Computed values

DD-PBE0 on HSE06 geometries run on AlN, calcium-scandium pair (CaAl–ScAl), charge +1, spin 1, about Cs symmetry, nucleus: Sc with 4 N at 2.02 to 2.08 Å, part of the defect, 4.7 Å from the atom with the most spin (remark: transition-metal guests' couplings missed their lab check) finished: scandium-45 isotropic hyperfine constant = -0.15 MHz, anisotropic hyperfine constant b of ⁴⁵Sc (A∥ = a + 2b) = 0.11 MHz
r2SCAN meta-GGA run on Ru diffusion along the Σ3(111)[11̄0] symmetric tilt GB in bcc Mo (remark: this method missed its lab check) finished: activation enthalpy of diffusion in the [11̄0] direction, including any defect formation enthalpy = 2.17 eV, activation enthalpy of diffusion in the [112̄] direction, including any defect formation enthalpy = 2.17 eV, activation energy in the easiest direction minus the bulk value = -1.76 eV, activation energy in the easiest direction minus the bulk value, plus the segregation energy = -2.93 eV
ωB97M-V/SMD//B3LYP-D4 with 12 explicit outer waters run on aqueous [As(C4H2O6)(OH)3]²⁻, octahedral, singlet, ligand bound by 2 alcohol O and 1 carboxyl O; ligand, in any protonation state: L-tartrate finished: net intrinsic atomic orbital charge of the outer-sphere water molecules = -0.49 e
ωB97M-V/SMD//B3LYP-D4 run on transition state in the aqueous oxidation of the Si-Sb bond of SiH2(OH)-SbH2 (a cluster model of antimony-doped silicon) by H2SO5, 3 further explicit waters, etchant at 1 mol/L, its parts already together, one-step oxidation; at this point: Si-O forms, Sb-O forms, Si-Sb breaks, O-O breaks and 2 H transfers finished: WBI of the Si–Sb bond to the leaving group = 0.96, IAO atomic charge at the Si centre = 0.84 e, leaving Sb atom charge (IAO) = 0.20 e, WBI of the forming Si–O bond = 0.28
r2SCAN+rVV10 run on bulk CdF2 (space group Fm-3m), etch reaction CdF2(s) + HI(g) → CdFI(g) + HF(g) finished: ΔE_overall per atom removed = 2.03 eV
DD-RSH-CAM run on ordered Mg₀.₇₅Cd₀.₂₅Te (space group P4̄3m), substitutional antimony on the tellurium site (SbTe), chemically ordered alloy (remark: this method missed its lab check on levels) finished: ZPL (e⁻ capture at q = 0) = 2.13 eV, dFC (electron capture, initial charge state 0) = 0.45 eV, ⟨ħω⟩ (e⁻ capture, initial q = 0) = 25 meV, HR factor S, lower limit (e⁻ capture, charge state 0) = 18.3, classical barrier for nonradiative electron capture in the 0 charge state = 1.57 eV, emission peak energy for radiative electron capture in charge state 0 = 1.68 eV
HSE06 ΔSCF on r2SCAN+rVV10 geometries run on amorphous Si₂N₂O terminated with 1.7 NH₂, 3.4 OH and 3.4 NH per nm², F atom (bonded to C; one of 6 alike) of intact adsorbed hexafluoroacetylacetone (enol), adsorption density 0.85 nm⁻² (remark: not checked against measurements; one small patch, and a learned potential made the glass; the surface is metastable, as it has a lower form; at best metastable, as a reacted form is lower) finished: ΔEB(F 1s) vs. F bonded to C in gas-phase Hhfac, mean of 6 alike atoms = -1.26 eV
PBEsol ΔSCF on r2SCAN+rVV10 geometries run on clean α-Al₂O₃(0001) slab, surface Al atom (bonded to 3 O, and to N of the adsorbate; 0.4 Å above the adsorbate-free surface's top heavy atom; Al-O 1.73 to 1.75 Å, Al-adsorbate N 1.94 Å) beside intact adsorbed Ta(NMe2)5, adsorption density 0.73 nm⁻² (remark: its lab check passed, but had no case like this; partly dissociated, with a bond stretched by over 18%; its calibration, in a metal, may not carry over; at best metastable, as a reacted form is lower) finished: Al 2p3/2 BE (vs. E_vac of the adsorbate-free surface, one-point calibration to experiment) = 77.54 eV
r2SCAN meta-GGA run on m-phase HfO₂(010) film between TiN(001) contacts with 7.5 added oxygen atoms per square nanometer, added Ti atom (bonded to 6 O at 1.92 to 2.05 Å; 2.9 Å into the monoclinic HfO2(010) from the electrode's outer plane) at Ti on Hf's site (2.9 Å into the monoclinic HfO2(010) from the electrode's outer plane) in a stack (remark: one small model of the interface) finished: Bader atomic charge QB(Ti) in the electronic ground state = 2.32 e, electron accumulation on the atom upon its core ionization, counted over bands within approx. 1 eV of the Fermi level = 0.93
rev-vdW-DF2 run on O-assisted conversion of cod* into cyclo[CH₂CH₂CHCHCH₂CHCHCH]* + OH* on Ir(100), cod: 1,5-cyclooctadiene (remark: not checked against measurements) finished: reaction energy with each species adsorbed separately = -0.73 eV
rev-vdW-DF2 on r2SCAN+rVV10 geometries run on Cl/1H-MoS₂ (one Cl atom, free-standing monolayer, one top-side V_S) (remark: r2SCAN+rVV10 missed the one such barrier measured; bonds of the sheet break open; new bonds form within the sheet; the guest pulls one of the sheet's atoms from its place; partly strain, at r2SCAN+rVV10's lattice constant) finished: transition-state energy for permeation relative to the free atom = 3.28 eV, permeation transition-state energy relative to ½ Cl₂ = 4.70 eV, TS energy for passing through the layer relative to the pristine-layer adatom = 4.27 eV
LAK on r2SCAN geometries run on amorphous indium-zinc oxide (1:5 In:Zn), Zn atom (bonded to 4 O; 3.95 Å from the defect) at an O vacancy holding one H (charge +1; as H on metal; the missing O was bonded to 4 Zn; nearest metals Zn at 1.9 Å, Zn at 2.0 Å, Zn at 2.1 Å, Zn at 3.1 Å and Zn at 3.1 Å) (remark: such values missed their lab check; a learned potential made the glass) finished: zinc-67 quadrupolar coupling C_Q = 23.8 MHz
r2SCAN meta-GGA run on cubic O₃Y₂, silicon-silicon pair (SiY–SiY), q = +2, 6-fold coordinated Y site, host Y–O bond lengths 2.25–2.33 Å finished: average Bader charge of 2 O atoms 1.5 Å from the defect center = -1.57 e, average Bader charge of 3 O atoms 2.5 Å from the defect center = -1.59 e, Bader effective charge of an individual O atom at a distance of 2.6 Å from the defect center = -1.58 e, Bader effective charge of an individual Y atom at a distance of 3.0 Å from the defect center = 2.22 e, average Bader charge of 2 Y atoms 3.1 Å from the defect center = 2.23 e, Bader effective charge of an individual Y atom at a distance of 3.2 Å from the defect center = 2.22 e
RPBE on r2SCAN geometries run on GaN (space group P63mc), recoiling N atom, wurtzite structure, bonded to 4 Ga, 192-atom cell at 0 K, kicked along [-1 0.57 0.43 0.55], 33° from pointing at a bonded neighbour, on a line that passes 1.1 Å from the Ga atom 1.6 Å ahead, one trajectory after a recoil of 17.2 eV (remark: not checked against measurements) finished: trajectory maximum of E_pot − E_pot(perfect crystal) = 13.33 eV
HSE06 hybrid DFT run on V_O carrying 2 extra H atoms near the amorphous Al₂O₃/orthorhombic Hf₀.₅Zr₀.₅O₂(100) interface, distance from interface 1 into the amorphous Al₂O₃: 0.7 Å (remark: one site in one model; a metastable level; the passivant doesn't stay bonded at the defect; this method missed its lab check) finished: ε(+4/+3) above the valence band of orthorhombic-phase Hf₀.₅Zr₀.₅O₂ = 4.20 eV, ε(+3/+2) above the valence band of orthorhombic-phase Hf₀.₅Zr₀.₅O₂ = 1.10 eV
r2SCAN+rVV10//rev-vdW-DF2 run on Al(N(CH3)2)3 adsorbed on Al/Cu-terminated η2-CuAl(001) (axes b < c < a) (remark: the same calculation in rev-vdW-DF2 missed its lab check on binding energies) finished: ΔG_ads (harmonic approximation, 200 °C, 10 Pa) = -1.79 eV, ΔG_ads (harmonic approximation, 300 °C, 10 Pa) = -1.48 eV, ΔG_ads (harmonic approximation, 400 °C, 10 Pa) = -1.18 eV